First-principles data

With DFT (r2SCAN), we obtain for NaBa3Sm3Si6O20 (Ama2) an average volume per atom of 15.0 Å³ per atom. Calculations on IrPtSr2N2 (Pmmm) with DFT (r2SCAN) yield a Pt 5d PDOS per atom integrated over occupied states of 8.6, a centroid of the occupied Pt 5d PDOS (EF = 0) of -3.77 eV, an Ir 5d PDOS per atom integrated over occupied states of 7.8, a centroid of the occupied Ir 5d PDOS (EF = 0) of -2.58 eV, a N 2p PDOS per atom integrated over occupied states of 4.3 and a centroid of the occupied N 2p PDOS (EF = 0) of -4.78 eV. Calculations on PaBi3Na3Se8 (R-3m) with r2SCAN+rVV10 yield an in-plane (ab) electron effective mass of 0.26 m₀ and a conduction-band effective mass along c of 2.4 m₀. With DFT (r2SCAN), we obtain for GaMn4V (C2/m) a PDOS(EF) of vanadium 3d orbitals per eV per atom of V of 0.38, a PDOS(EF) of manganese 3d orbitals per eV per atom of Mn of 0.39, a PDOS(EF) of gallium 4s orbitals per eV per atom of Ga of 0.047 and a PDOS(EF) of gallium 4p orbitals per eV per atom of Ga of 0.24. Calculations on Ta2BaCs2O7 (I4/mmm) with DFT (r2SCAN) yield a formation energy per atom of -2.95 eV atom⁻¹. Calculations on the 119Sn Mössbauer spectrum of Ba3Pd2Sn2 (Pbcm) with DFT (r2SCAN) yield an average Mössbauer isomer shift (IS) referenced to CaSnO3 or SnO2 of 1.88 mm/s. With r2SCAN+rVV10, we obtain for Ag3Rb4Cl10 (I4/mmm) an imaginary part of the interband dielectric function at 0.5 eV of 25, an imaginary part of the interband dielectric function at 0.75 eV of 17, an imaginary part of the interband dielectric function at 1 eV of 2.7, an imaginary part of the interband dielectric function at 1.25 eV of 2.7, an imaginary part of the interband dielectric function at 1.5 eV of 1.2 and an imaginary part of the interband dielectric function at 2 eV of 0.88. With DFT (r2SCAN), we obtain for Zn2Rh4NiGe (P4/mmm) a stiffness matrix element C11 of 351 GPa, a stiffness matrix element C12 of 126 GPa, a stiffness matrix element C13 of 166 GPa, a stiffness matrix element C33 of 305 GPa, a stiffness matrix element C44 of 111 GPa and a stiffness matrix element C66 of 64.8 GPa. With r2SCAN+U, we obtain for quadruple perovskite SmCu3Mn4O12 (Im-3) an O 2p PDOS per atom integrated over occupied states of 5.0 and a centroid of the occupied O 2p PDOS (EF = 0) of -4.17 eV. With r2SCAN+rVV10, we obtain for Ni2Se2BrCl (Pmm2) an average volume per atom of 20.1 Å³ per atom. With DFT (r2SCAN), we obtain for Ti4CuN2S (P-6m2) a width of the photon-energy range with hyperbolic dispersion of 0.00 eV and an avg. Im ε_inter for λ from 800 to 2500 nm of 47. With DFT (r2SCAN), we obtain for Fe4Hf3As4 (Pm) a PDOS(EF) of hafnium 5d orbitals per eV per atom of Hf of 0.32, a PDOS(EF) of iron 3d orbitals per eV per atom of Fe of 0.39, a PDOS(EF) of arsenic 4s orbitals per eV per atom of As of 0.007 and a PDOS(EF) of arsenic 4p orbitals per eV per atom of As of 0.067. Calculations on the 119Sn Mössbauer parameters of SnVTi6 (Amm2) with DFT (r2SCAN) yield an isomer shift (IS) at the Sn site relative to CaSnO3 or SnO2 of 1.52 mm/s, a Sn quadrupole splitting of -0.22 mm/s, a Vzz at the Sn nucleus of 2.69 ×10²¹ V/m² and a (Vxx − Vyy)/Vzz at the Sn site of 0.22. Calculations on thulium formate (R3m) with DFT (r2SCAN) yield an in-plane (ab) electron effective mass of 1.2 m₀ and a conduction-band effective mass along c of 1.6 m₀. With r2SCAN+rVV10 shifted to the HSE06 gap, we obtain for SnHgI2 (R3m) a calculated E_onset − Eg of 0.39 eV, an E_onset (direct absorption, α = 10/μm) of 2.84 eV, a 589 nm absorption coefficient due to k-conserving transitions of 0.61 per μm and an ideal solar cell efficiency η (thickness L = 0.5 μm, direct absorption) of 16.4 %. Calculations on C8H16B2CaN4 (Ccce) with r2SCAN+rVV10 yield a H 1s PDOS per atom integrated over occupied states of 0.9 and a mean energy of the filled hydrogen 1s states measured from the valence band edge of -3.20 eV. Calculations on InAg2S3 (Cc) with DFT (r2SCAN) yield a minimum indium–sulfur bond distance d_min of 2.46 Å and a minimum silver–sulfur bond distance d_min of 2.47 Å. With DFT (r2SCAN), we obtain for ZnPt2RhMg2Y3 (Amm2) a Vzz at the Mg nucleus of -0.81 ×10²¹ V/m², a (Vxx − Vyy)/Vzz at the Mg site of 0.27, a magnitude of e²qQ/h at the Mg site of 3.90 MHz, a Mg NQR frequency ν_NQR (highest line) of 1.15 MHz, a Vzz at the Rh nucleus of -7.44 ×10²¹ V/m² and a (Vxx − Vyy)/Vzz at the Rh site of 0.77. Calculations on Cr2Ba2RbF11 (I4/mmm) with r2SCAN+U yield an energy offset ΔE to the next same-spin valence band of 0.00 eV. Calculations on Mg3La (P63/mmc) with DFT (r2SCAN) yield an avg. Bader vol. (La) of 31.4 Å3 and an avg. Bader vol. (Mg) of 26.3 Å3. With r2SCAN+rVV10, we obtain for MgLi2GeBr6 (R3) an electron band mass of 1.40 m₀. Calculations on VLiNa2O4 (Pmn21) with DFT (r2SCAN) yield a conduction-band effective mass along c of 12 m₀ and an electron effective mass me* along the a direction of 20 m₀. With r2SCAN+U, we obtain for Ce3O4Br (Cmcm) an energy separation between the spin-up and spin-down valence band maxima of 3.01 eV and an onset of opposite-spin states above the bottom of the conduction band of 0.28 eV. With r2SCAN+U shifted to the HSE06 gap, we obtain for FeLi2GeO4 (Pmn21) a zero-frequency electronic refractive index of 1.77, an electronic part of the relative permittivity (εel) of 3.15, a n at 589 nm of 1.81, a birefringence in the long-wavelength limit of 0.011, a double refraction for 589 nm light of 0.012 and an Abbe number (νd) of 33.